Crystal & Space group & Case & Theory & Remark & Minimum optical phonon frequency ω_min at the Γ point (imaginary modes negative) [cm⁻¹] \\
\hline
delafossite silver indium oxide & - & - & r²SCAN & - & 81.74 \\
Ni2ZnGe & Fm-3m & at 6 GPa & r²SCAN & - & 165.5 \\
ordered W₀.₅Mo₀.₅N & P3m1, No. 156 & - & AM05 & - & 90.98 \\
Co₃NiCu & R3m, No. 160 & - & EAM (force field) & - & 75.31 \\
ordered In₀.₅Ga₀.₅S & - & two-dimensional crystal, +1% in-plane biaxial strain & GGA-PBE & - & 54.00 \\
zinc chloride (ZnCl₂) & - & two-dimensional crystal & GGA-PBEsol & - & 125.4 \\
TlAlSb2 & P-4m2 & - & PET-OMAD-S (machine-learned potential) & - & 37.69 \\
CdCoO2 & P-4m2 & - & PET-OMat-S (machine-learned potential) & not the ground state & 97.56 \\
titanium nitride (TiN) & - & -1.5% biaxial strain parallel to (110) & GGA-PBE & - & 513.0 \\
ordered Zr₀.₂₅Ti₀.₇₅O₂ & Cmmm, No. 65 & [100]–[010] shear strain: +3% & rigid-ion Morse (force field) & - & 201.5 \\
PtMgPb & Imma, No. 74 & - & PET-OMAD-S (machine-learned potential) & - & -41.27 \\
ordered HgS₀.₅Se₀.₅ & P-4m2, No. 115 & +0.5% [001] uniaxial strain & PET-MAD-S 1.6 (machine-learned potential) & - & 24.08 \\